Computed values

amorphous HfF$_4$ (a-HfF$_4$), reaction Hf* + 4 F* + 2 PMe3(g) → Hf vacancy + HfF4(PMe3)2(g) at a top Hf atom (originally bonded to 6 F), 1.39 nm^2 surface supercell by ωB97M-V//r2SCAN+rVV10 (remark: not checked against measurements; one site of one small amorphous model) → overall reaction energy per removed atom 1.36 eV
AlF$_3$ in its bulk form [R-3c], etch reaction AlF3(s) + HCOOH(g) → AlF2(HCOO)(g) + HF(g) by ωB97M-V//r2SCAN+rVV10 (remark: only r2SCAN+rVV10 has a lab check's verdict) → overall reaction energy per removed atom 2.92 eV
HfF$_4$ in its bulk form [C2/c], etch reaction HfF4(s) + 3 Hacac(g) → HfF(acac)3(g) + 3 HF(g) by RPBE//r2SCAN+rVV10 (remark: only r2SCAN+rVV10 has a lab check's verdict) → overall reaction energy per removed atom 1.46 eV
(-111) face of β-ZrF$_4$, reaction Zr* + 4 F* + 2 pyridine(g) → Zr vacancy + ZrF4(py)2(g) (py = pyridine) at a top Zr atom (originally bonded to 6 F), 1.80 nm^2 surface supercell by rev-vdW-DF2//r2SCAN+rVV10 (remark: not checked against measurements) → overall reaction energy per removed atom 0.12 eV
fluorinated α-Al$_2$O$_3$ (0001) surface with an F coverage of 15.3 nm⁻², reaction Al* + 3 F* + CH3CN(g) → Al vacancy + AlF3(CH3CN)(g) at a top Al atom (originally bonded to 3 O and 3 F), 1.37 nm^2 surface supercell by r2SCAN+rVV10 (remark: not checked against measurements) → overall reaction energy per removed atom 3.36 eV